First-principles data

gas-phase reaction As(OEt)3 → AsH(OEt)2 + MeCHO by PBE0-D3(BJ) (remark: not checked against measurements) → heat of reaction at 298 K (ΔH, negative if exothermic) 106.9 kJ mol⁻¹, ΔS_rxn at 298 K and 1 bar 175 J/(mol K)